Formula & Space group & System & Functional & Remark & Result \\
\hline
MoOI surface species on a Mo$_{5}$Si$_{3}$(110) slab with silicon termination & - & - & detailed balance with unit sticking on rev-vdW-DF2 & this method missed its lab check on binding energies & log10 of the rate constant for desorption in s⁻¹ at 200 °C -38.6; log10 of the rate constant for desorption in s⁻¹ at 300 °C -28.6; log10 of the rate constant for desorption in s⁻¹ at 400 °C -21.5 \\
silicon (100) surface in the 2×1 reconstruction with one chlorine atom at each end of every dimer & - & etch step (*O)(*Si)(*SiCl)SiCl + HCl(g) → (*O)(*Si)SiCl2 + *SiHCl (HCl breaking the Si-Si dimer bond; O inserted in one of its back bonds), simulation cell of 1.18 nm² & RPBE//r²SCAN+rVV10 & not checked against measurements & energy change on adsorption of the intact reactant (negative if bound) 0.04 eV; reaction energy ΔE$_{r}$ (product relative to isolated reactants) 0.36 eV \\
cubic GaSb & F$\bar{4}$3m, #216 & uniaxial tension along [100] superimposed on a constant hydrostatic pressure of 4 GPa, other stress components relaxed, stress and strain relative to the hydrostatic state & r2SCAN meta-GGA & - & transverse strain along [010] at 27.5% tensile strain -7.0 %; transverse strain along [010] at 28.7% tensile strain -7.5 %; transverse strain along [010] at 30% tensile strain -8.3 % \\
the transition state of the gas-phase reaction MoOCl4 + SiH3OSiOSiH3 → MoO(SiCl(OSiH3)2)Cl3 & - & singlet path; second reactant: a molecular model of a twofold Si, which is a silylene; surface modeled: silica & ωB97X-D3(BJ) & - & imaginary frequency magnitude 126 1/cm; Hirshfeld partial charge summed over the first reactant's atoms -0.09 e \\
hydrogen in-diffusion at the stepped Rh(211) surface & - & surface → subsurface (0–2.15 Å) step for the most weakly bound of 15.5 H nm⁻² (11/cell), between the most stable sites of each, other adatoms on the surface, no tunneling & r²SCAN+rVV10 + harmonic transition-state theory on rescaled rev-vdW-DF2 geometries and vibrations & not checked against measurements; the slab may have a lower magnetic state & log₁₀(k/s⁻¹) at 200 °C 4.7; log₁₀(k/s⁻¹) at 300 °C 6.2; log₁₀(k/s⁻¹) at 400 °C 7.2 \\
Si dangling bond with three Si back-bonds in the near-interface region of Si(001) covered by Al$_{2}$O$_{3}$ & - & 0.5 Å into the Si from interface 2, the lower (001) face of Si against Al2O3, total charge 0, reaction: among the atoms of Si-Cl + H2O, a step that breaks Si-Cl, Al-O and O-H and forms Si-O, Al-Cl and O-H & r²SCAN + harmonic transition-state theory & one path at one site in one model; a more direct path may be much lower; only H's modes are counted, with one too many at the saddle; no tunnelling; not checked against measurements & KIE (k$_{H}$/k$_{D}$) of the forward reaction at 125 °C 1.0; KIE (k$_{H}$/k$_{D}$) of the forward reaction at 400 °C 1.0 \\
SiO2 on Si0.75Ge0.25(110) strained to Si & - & Si dangling bond (backed by two O and one Si) with B in place of the Si (charge 0; 1.1 Å into the amorphous SiO2 from the interface; nearest its centre are B at 0.0 Å, O at 1.4 Å and O at 1.4 Å) in a stack & PBEsol on HSE06 geometries & atoms' shifts narrowly missed their lab check; one small model of the interface & defect-induced Si 2p BE shift without final-state effects (mean of 2 atoms 3.6 Å from the defect center) -0.01 eV; initial-state shift in the 1s binding energy of one oxygen atom caused by the defect centered 3.6 Å away 0.03 eV; initial-state shift in the 1s binding energy of one oxygen atom caused by the defect centered 3.7 Å away 0.02 eV; initial-state shift in the 2p binding energy of one germanium atom caused by the defect centered 3.8 Å away -0.02 eV; initial-state shift in the 1s binding energy of one oxygen atom caused by the defect centered 3.9 Å away -0.01 eV; initial-state O 1s BE shift due to the defect for the atom with the lower of 2 distinct values 4.0 Å from its center 0.09 eV \\
oxygen vacancy in amorphous Ga–Zn–O (Ga:Zn = 1:1) & - & 32 sampled electron trap sites, E$_{F}$ at the CBM & HSE06 (relaxed in HSE06) & a learned potential made the glass; not checked against measurements & percentage of sites favoring the +2 charge state energetically 16 % \\
alpha-quartz SiO2 & P3221 & N on O's site next to interstitial F, net spin 1 μB at charge -1 and 0 μB at charge -2 & r2SCAN meta-GGA & it has rearranged away from the named sites; the pair isn't bound at some charges; one vibration describes it poorly; such values missed their lab check & Huang–Rhys factor in charge state -1, starting from the geometry of charge state -2 51; ħω_eff, charge state q = -1, along the -1/-2 configuration coordinate 26 meV; Huang–Rhys factor in charge state -2, starting from the geometry of charge state -1 70; ħω_eff, charge state q = -2, along the -1/-2 configuration coordinate 30 meV; emission linewidth at 0 K for hole capture by the -2 charge state 0.48 eV \\
HfS$_{2}$ (P-3m1) with 5.56% of the S sites occupied by Cl (1.7×10²¹ cm⁻³) & - & neutral dopants periodically arranged in the layered bulk, cell fixed to the undoped r2SCAN+rVV10 one, spin-orbit interaction omitted & LAK on r²SCAN+rVV10 geometries & the same calculation in HSE06 missed its lab check & electron optical mass parallel to c for the rigid-band host at equal carrier concentration 8.10 m₀; m$_{opt}$,⊥c (undoped host, RBA, matched electron concentration) 0.517 m₀ \\
N_O at the 180° (21$\bar{3}$0) domain wall in wurtzite ZnO & - & stepped IDB* (a kink each 2½ cells), propagating through movement of those kinks, net defect charge -1, one defect in each 89 Å² of wall & LDA on r²SCAN+rVV10 geometries & not checked against measurements; uncorrected for its images' field, which can attract the wall & E$_{bind}$ (defect–wall, positive when attractive) 0.032 eV; abs(E$_{domain}$ 1 − E$_{domain}$ 2) of the defect 0.000 eV \\
crystalline Si$_{3}$Ge (P-4m2) with 7.5×10²⁰ cm⁻³ of V impurities at 6.25% Ge-site occupancy & - & periodically doped ordered alloy, neutral impurities, r2SCAN cell parameters from before doping, excluding SOC & HSE06 on r²SCAN geometries & not checked against measurements & mean energy of the majority-spin V d level in the conduction band above the valence band edge 1.36 eV; lower band edge of the majority-channel V d resonance in the conduction band with respect to the VBM 0.91 eV; maximum energy of the majority-spin V d-like conduction-band resonance above E$_{VBM}$ 1.87 eV; occupation of the V d level in the conduction band in the majority-spin channel 0.0 %; PDOS weight on V of the majority-spin V-d conduction-band level 55 % \\
a-GaZnO (Ga:Zn = 5:1) & - & Ga atom (bonded to 4 O at 1.80 to 1.88 Å) (the lower in coupling of 2 such), quenched, defect-free, sample ID 4 & LAK on r²SCAN geometries & such values missed their lab check; a learned potential made the glass & nuclear quadrupole coupling constant C_Q of ⁷¹Ga 13.5 MHz \\
monoclinic ZrO$_{2}$ & P2$_{1}$/c, #14 & Cl-on-O substitution adjacent to a Ta-on-Zr substitution, minimum-energy configuration at every charge state & DD-r²SCAN & not checked against measurements & trap level E$_{t}$ − E$_{v}$ (+/0) 4.93 eV; pressure dependence of the (+1/0) level above E$_{V}$, d(E$_{T}$ − E$_{V}$)/dP 18 meV/GPa; pressure coefficient of the (+1/0) transition level relative to the conduction band, as depth below the CBM -16 meV/GPa \\
NH$_{3}$-assisted hydrolysis of the Si–Si bond in the silicon cluster model SiH(OH)$_{2}$-SiH$_{3}$ in aqueous solution & - & extra explicit waters: 3, etchant: 1 M, mechanism: associative & r²SCAN-D4/SMD//B3LYP-D4 & this method missed its lab check; the change with temperature is unreliable & per-bond log10 TST rate (rate in s⁻¹) for 1 M etchant at T = 80 °C 4.6 \\
C on O's site near the interface of amorphous SiO2 on amorphous InGaZnO4 & - & 1.2 Å into the amorphous SiO2 from interface 1 & HSE06 hybrid DFT & one site in one model; a metastable level; a nearby site is lower; a lower state of another sort isn't counted; includes a wider rearrangement of the stack; this method missed its lab check & thermodynamic charge-state transition energy (+3/+2) measured from the valence band top of amorphous InGaZnO$_{4}$ 0.94 eV \\